DFT results

1. Ba5Ir6O18 (space group Im-3): r²SCAN density 8.38 g/cm³, energy above competing phases 140 meV/atom, cohesive energy 5.16 eV/atom, states at Fermi level 0.25 per eV per atom
2. Cl3Nd3O6U (space group P6_3/m): r2SCAN+rVV10 density 6.91 g/cm³, energy above competing phases -26 meV/atom
3. Mg5FeRh6 (space group Immm): r²SCAN density 7.61 g/cm³, energy above competing phases 4 meV/atom, cohesive energy 4.27 eV/atom, states at Fermi level 0.48 per eV per atom
4. As4MgSn2Zn (space group I-4): r2SCAN+rVV10 density 4.98 g/cm³, energy above competing phases 8 meV/atom, cohesive energy 3.15 eV/atom
5. Nb4W5 (space group I4/mmm): r²SCAN density 14.28 g/cm³, energy above competing phases 19 meV/atom, cohesive energy 7.33 eV/atom, states at Fermi level 0.52 per eV per atom
6. NbCoAs (space group Pnma): r²SCAN density 9.01 g/cm³, energy above competing phases 32 meV/atom, cohesive energy 5.17 eV/atom, states at Fermi level 0.40 per eV per atom
7. ordered Sr0.2Ca0.8O (space group C2/m): r²SCAN density 3.77 g/cm³, energy above competing phases 20 meV/atom, cohesive energy 5.58 eV/atom
8. LiPaPd6 (space group P4/mmm): r²SCAN density 11.39 g/cm³, energy above competing phases -58 meV/atom, cohesive energy 4.71 eV/atom, states at Fermi level 0.31 per eV per atom
9. Al2O5Sn (space group Pnnm): r²SCAN density 4.19 g/cm³, energy above competing phases 224 meV/atom, cohesive energy 5.63 eV/atom
10. Ag2GeS2Se (space group Cc): r²SCAN density 5.11 g/cm³, energy above competing phases 17 meV/atom, cohesive energy 3.28 eV/atom
11. Mo3Ti5 (space group Pmm2): r²SCAN density 6.69 g/cm³, energy above competing phases 60 meV/atom, cohesive energy 5.07 eV/atom, states at Fermi level 1.42 per eV per atom
12. As4CdIn4Se (space group R3m): r²SCAN density 5.52 g/cm³, energy above competing phases 9 meV/atom, cohesive energy 2.92 eV/atom
13. tricalcium aluminate (space group P1): r²SCAN density 2.73 g/cm³, energy above competing phases 122 meV/atom, cohesive energy 5.94 eV/atom [experiment: Ca3Al2O6 (cubic, Pa-3): density = 3.04 g/cm³ (298 K)]
14. ilmenite-type MnNiO3: r2SCAN+U density 5.67 g/cm³, energy above competing phases -43 meV/atom
15. AlGePr (space group I4_1md): r²SCAN density 5.87 g/cm³, energy above competing phases -70 meV/atom, states at Fermi level 0.06 per eV per atom
16. CdSb2O6 (space group P-31m): r²SCAN density 6.49 g/cm³, energy above competing phases -47 meV/atom, cohesive energy 4.12 eV/atom
17. Er4Ge6Rh7 (space group Im-3m): r²SCAN density 10.62 g/cm³, energy above competing phases -60 meV/atom, states at Fermi level 0.48 per eV per atom
18. chalcopyrite cadmium germanium phosphide (space group I-42d): r2SCAN+rVV10 density 4.62 g/cm³, energy above competing phases -24 meV/atom, cohesive energy 3.28 eV/atom [experiment: density = 4.48 g/cm³ (chalcopyrite)]
19. CrB-type strontium monosilicide: optB86b-vdW density 3.54 g/cm³, energy above competing phases -48 meV/atom, states at Fermi level 0.36 per eV per atom [experiment: density = 3.39 g/cm³ (CrB type (CaSi isotype), single crystal)]
20. Ti2Bi (space group I4/mmm): GGA-PBEsol density 8.54 g/cm³, energy above competing phases 22 meV/atom, states at Fermi level 1.20 per eV per atom
21. AlAsCdSe (space group R3m): r2SCAN+rVV10 density 4.85 g/cm³, energy above competing phases 11 meV/atom, cohesive energy 3.37 eV/atom
22. Al2Cu2S3Te (space group C2): r²SCAN density 4.14 g/cm³, energy above competing phases 46 meV/atom, cohesive energy 4.05 eV/atom
23. KNi3(PO4)(P2O7) (space group P21/c): r2SCAN+U density 3.98 g/cm³, energy above competing phases -6 meV/atom
24. Al3CNb3 (space group Fd-3m): r²SCAN density 6.02 g/cm³, energy above competing phases 34 meV/atom, cohesive energy 5.89 eV/atom, states at Fermi level 0.39 per eV per atom
25. Bi2O2(TeO3) (space group Aem2): r²SCAN density 7.75 g/cm³, energy above competing phases -25 meV/atom, cohesive energy 3.90 eV/atom [experiment: density = 7.78 g/cm³ (smirnite, specific gravity)]
26. CuGaSSe (space group Cc): r²SCAN density 5.04 g/cm³, energy above competing phases 5 meV/atom, cohesive energy 3.69 eV/atom
27. cubic spinel cadmium indate: r²SCAN density 6.93 g/cm³, energy above competing phases -17 meV/atom, cohesive energy 4.16 eV/atom [experiment: density = 6.92 g/cm³ (spinel, powder)]
28. AlBa2Ge2Li (space group Ibam): r2SCAN+rVV10 density 4.72 g/cm³, energy above competing phases -59 meV/atom, cohesive energy 3.63 eV/atom, states at Fermi level 0.08 per eV per atom
29. chromatite (calcium chromate): r²SCAN density 3.17 g/cm³, energy above competing phases -173 meV/atom, cohesive energy 5.35 eV/atom [experiment: density = 3.12 g/cm³]
30. TiNb4In (space group Cmmm): r²SCAN density 8.11 g/cm³, energy above competing phases 1 meV/atom, cohesive energy 5.56 eV/atom, states at Fermi level 0.74 per eV per atom
31. BrCd2Sb (space group I-42d): r²SCAN density 5.06 g/cm³, energy above competing phases 46 meV/atom, cohesive energy 1.92 eV/atom
32. strontium dialuminate (space group C2/c): r²SCAN density 3.25 g/cm³, energy above competing phases 13 meV/atom, cohesive energy 6.32 eV/atom [experiment: SrAl4O7 (β, orthorhombic, Cmme): density = 4.84 g/cm³ (single crystal, X-ray density, phase prepared at high pressure)]